Computed values

Within r2SCAN, CsNaPH (space group P3m1, #156) (at 3 GPa) is found to have a volume change of -13.32 %.
Within PBEsol, MgPb2S2Se (space group I4/mmm, #139) (at 8 GPa) is found to have a volume change of -10.37 %.
Within r2SCAN, BaMn2Bi2 (space group I4/mmm, #139) (at 2 GPa) is found to have a volume change of -4.729 %.
Within r2SCAN, AgInCl4 (space group I-4, #82) (at 6 GPa) is found to have a volume change of -24.69 %.
Within r2SCAN+rVV10, Ge2MnSe4 (space group R-3m, #166) (at 3 GPa) is found to have a volume change of -6.010 %.
Y2AsN (space group P4/mmm) (at 2.5 GPa) was studied in r2SCAN, where its volume change equals -2.290 %.
Within r2SCAN, CdHg3ZnS5 (space group R3m) (at 2 GPa) is found to have a volume change of -3.011 %.
CoAuIn3 (space group P3m1, #156) (at 9 GPa) was studied in r2SCAN, where its volume change equals -7.017 %.
YWN3 (space group R3c, #161) (at 2.5 GPa) was studied in r2SCAN, where its volume change equals -1.387 %.
ZrTaSnS6 (space group P3m1, #156) (at 1 GPa) was studied in r2SCAN+D3(BJ), where its volume change equals -2.740 %.
baria (space group P63/mmc, #194) (at 4 GPa) was studied in r2SCAN, where its volume change equals -5.619 %.
In3Al3P2Sb4 (space group P3m1, #156) (at 1.5 GPa) was studied in r2SCAN, where its volume change equals -2.516 %.
rhombohedral elemental selenium (space group R-3, #148) (at 6 GPa) was studied in HSE06+D3, where its volume change equals -25.46 %.
Within r2SCAN, Sr3SSe2 (space group P-3m1) (at 2 GPa) is found to have a volume change of -3.813 %.
Within r2SCAN, PdNi2Al (space group P4/mmm, #123) (at 2.5 GPa) is found to have a volume change of -1.254 %.
Ba4Hf3O10 (space group I4/mmm) (at 4 GPa) was studied in r2SCAN, where its volume change equals -2.578 %.
ordered Sc0.25Ga0.25Al0.5N (space group P3m1, #156) (at 3 GPa) was studied in r2SCAN, where its volume change equals -1.556 %.
TiSiC2 (space group P-4m2) (at 4.5 GPa) was studied in r2SCAN, where its volume change equals -2.218 %.
Within HSE06, CaWO4 (space group I41/a) (at 12 GPa) is found to have a volume change of -11.12 %.
Nb2Ni3RhAl6 (space group I4mm, #107) (at 20 GPa) was studied in r2SCAN, where its volume change equals -9.132 %.
MgZnO2 (space group P-4m2) (at 5 GPa) was studied in r2SCAN, where its volume change equals -3.284 %.
ordered Ge0.25Si0.75 (space group P3m1, #156) (at 4 GPa) was studied in r2SCAN, where its volume change equals -3.938 %.
silicon(IV) fluoride (space group I-43m, #217) (at 6 GPa) was studied in HSE06+D3 (remark: doubtful: two programs disagree under rVV10), where its volume change equals -24.75 %.
Al8NP7 (space group P-4m2) (at 3 GPa) was studied in r2SCAN, where its volume change equals -2.827 %.